Computed values

* H-passivated 4H-SiC(0001) with one H atom per top-layer Si, reaction Si-H* + Hf(NMe2)4 → Si-NMe2* + HfH(NMe2)3 (Hf(NMe2)4 = tetrakis(dimethylamido)hafnium), 0.98 nm² supercell: optB88-vdW//r2SCAN+rVV10 (remark: not checked against measurements; on the hexagonally stacked one of this polytype's two terraces) reaction energy between isolated reactants and isolated products 0.82 eV
* gas-phase dissociation MoO2EtCl⁻ → MoO2Cl + C2H5⁻: ωB97M-V//ωB97X-D3(BJ) (remark: not checked against measurements) E_diss at 0 K 5.30 eV
* CHC(O)CH2O* → CH2C(CH)O* + O* on Cu(111): RPBE//rev-vdW-DF2 (remark: not checked against measurements) reaction energy for separately adsorbed reactants and products 0.61 eV
* MoCl2Br⁺ + Br + 2e⁻ channel in electron ionization of gaseous MoCl2Br2: B2GP-PLYP-D3(BJ)//ωB97X-D3(BJ) (remark: not checked against measurements) Eth (thermochemical, 0 K) 11.71 eV
* ZnF2(110), reaction Zn(C2H5)* + F* → Zn vacancy + ZnF(C2H5)(g) at a top Zn atom (originally bonded to 5 F), 1.65 nm² surface cell: HSE06-D3(BJ)//r2SCAN+rVV10 (remark: not checked against measurements; a state may be metastable) E_des of the etch product 2.15 eV
* HfO2 (Pca21), C on O's site next to Mg on Hf's site, in its lowest form at each charge: HSE (remark: the supercell may bias an open shell's anisotropy; not checked against measurements) rate of change of the formation energy with equibiaxial tensile strain in (001), charge +1, Fermi level at the top of the valence band -37 meV/%, strain derivative of the defect formation energy under uniaxial tension along [100], charge state +1, Fermi level at the VBM 29 meV/%
* Mn at the Σ = 9 (114)[1-10] symmetric tilt grain boundary in bcc Mo, substituted for Mo, areal solute concentration 2.37 atoms/nm²: PBEsol + Landauer transport (remark: the same calculation in r2SCAN missed its lab check on pure metals' clean boundaries; what a magnetic solute adds depends strongly on the functional; the functionals differ on the solute's moment; may not be converged; its magnetic state is unsure) solute-induced increase in specific grain boundary resistance -0.011 fΩ m², RA 0.828 fΩ m², mean reflection coefficient for electrons 51.2 %, Landauer conductance per unit cross-sectional area 0.6184 ×10¹⁵ S/m²
* CO2/Pt(111): r2SCAN+rVV10//rev-vdW-DF2 (remark: the same calculation in rev-vdW-DF2 missed its lab check) E_ads (negative if bound) -0.26 eV, E_f [H2O(g)/CH4(g)/H2(g) reference] 2.06 eV
* ZnO (P63mc), wurtzite structure, in shear on (0001) along [2-1-10], other stresses relaxed: r²SCAN (remark: not checked against measurements) engineering shear strain γ at the ideal shear strength 26.7 %
* diamond cubic Si (Fd-3m), vacancy on Si's site, charge +2, no free-carrier scattering: PBEsol (partly with r2SCAN force constants) + T-matrix and Boltzmann transport (remark: the same calculation in r2SCAN missed its lab check on dopants that give free carriers; the change in the bonds probably reaches beyond the atoms calculated; from a small supercell, whose images affect the defect strongly; a lower structure may have been missed; this charge state may not be the stable one; rough, as an atom is too loosely held to be harmonic; sensitive to a small gap between the defect's levels) defect concentration nd that lowers κL by 10% at 300 K 9e+17 cm^-3, defect concentration nd that lowers κL by 50% at 300 K 2.5e+19 cm^-3
* NH2-terminated GaN(0001) with NH3 replacing NH2 on one in four of the top Ga atoms, surface Ga atom (bonded to 4 N; 1.9 Å below the surface's top heavy atom; one of 12 alike): r2SCAN on r2SCAN+rVV10 geometries (remark: the slab has an unscreened polarization field) initial-state Bader charge of Ga (no core hole) 1.62 e, q_Bader(Ga) with the core hole (hole charge included) 1.95 e, highest minus lowest initial-state Ga 2p3/2 core-level shift (CLS) among like atoms 0.39 eV
* an N dangling bond (backed by three Ga) near the interface of SiO2 on the polar faces of Al0.25Ga0.75N, 0.9 Å into the Al0.25Ga0.75N from interface 2, the N face, (000-1), of Al0.25Ga0.75N against SiO2, total charge 0, reaction: N• + H2 → N-H + H: r2SCAN+rVV10 (remark: one path at one site in one model; a route with other bond changes is lower; a higher saddle may be missing; not checked against measurements) activation energy of the forward reaction 1.12 eV, Ea,rev 1.46 eV
* Si2H6 coadsorbed with a pre-existing acetylacetonate adlayer (1.9 acac per nm²) on a Ni/Si-terminated NiSi(111) slab, 1.54 nm² cell, acac: acetylacetonate: RPBE//rev-vdW-DF2 (remark: the same calculation in rev-vdW-DF2 missed its lab check on clean surfaces) E_ads (negative if bound) 0.27 eV
* Zr2NiP (P21/m, #11), r2SCAN-relaxed structure, b < a < c: LAK + Boltzmann transport with a constant mean free path (remark: not checked against measurements) orbital MR (B ⊥ I, Bλ = 100 T nm, three-axis average) 1.6 %, orbital MR (B ⊥ I, Bλ = 1000 T nm, three-axis average) 43 %, orbital LMR at B × MFP = 100 T nm (mean of three axes) 0.72 %, orbital LMR at B × MFP = 1000 T nm (mean of three axes) 17 %
* doubly charged C8H4O4 anion in the aqueous phase, singlet; ligand, in any protonation state: phthalate: ωB97M-V/SMD//B3LYP-D4 with no outer waters orbital energy of the HOMO -8.774 eV, energy of the lowest unoccupied molecular orbital (which may be diffuse) 1.105 eV, gas-to-solution transfer energy (continuum solvent model) -867.9 kJ mol⁻¹, dipole moment relative to the centre of mass 17.43 D
* reaction Ti(CH3NCH2)(N(CH3)2)Cl2* → Ti(N(CH3)2)Cl2* + CH3NCH2* on N/Ti-terminated TiN(100): harmonic transition-state theory on optB88-vdW//rev-vdW-DF2 (remark: the same calculation in rev-vdW-DF2 missed its lab check on barriers) log10(k1/s⁻¹), forward step, T = 200 °C 2.2, log10(k1/s⁻¹), forward step, T = 300 °C 4.2, log10(k1/s⁻¹), forward step, T = 400 °C 5.7, log10 of the reverse rate coefficient in s⁻¹ per surface site at 300 °C, for unit coverages of the reacting species 11.8